Simulation summary

- GaCrVC (P-3m1, trigonal): r2SCAN electronic DOS in a window of about ±0.2 eV centered on the Fermi energy 0.526 states/eV per atom, G_VRH 134.3 GPa, VRH Young's modulus 328.9 GPa, single-crystal elastic constant C11 359.9 GPa, single-crystal elastic constant C12 92.70 GPa, single-crystal elastic constant C13 135.9 GPa
- Ga3Pd2Gd (P6/mmm, hexagonal), on the lattice of GdPd2Al3: PBEsol electronic DOS in a window of about ±0.2 eV centered on the Fermi energy 0.429 states/eV per atom, spin polarization ratio near the Fermi energy -12.90 %, maximum local spin moment 7.002 Bohr magnetons
- CuNi2Ru3 (P4mm, tetragonal), -0.75% biaxial strain in the (001) plane: r2SCAN electronic DOS in a window of about ±0.2 eV centered on the Fermi energy 1.173 states/eV per atom, ΔE vs. the undeformed cell 1.260 meV atom⁻¹, average in-plane stress (σ_xx + σ_yy)/2 (tensile > 0) -2.123 GPa
- YRu2GeC (Cmcm): AM05 electronic DOS in a window of about ±0.2 eV centered on the Fermi energy 0.535 states/eV per atom